Calculated properties

compound; case; functional; remark; energy relative to the average of the states with one more and one fewer electron (positive means this form is never stable) [eV]
non-crystalline In–Ga–Zn oxide with [In]:[Ga]:[Zn] = 5:1:3; "O vacancy holding one H (charge 0; as H on metal; the missing O was bonded to 1 Ga and 2 Zn; nearest metals Zn at 1.6 Å, Zn at 2.0 Å, Ga at 2.3 Å, In at 3.1 Å and Ga at 3.4 Å)"; HSE06 hybrid DFT; "not checked against measurements; a learned potential made the glass; it may ionize in a larger cell"; 1.09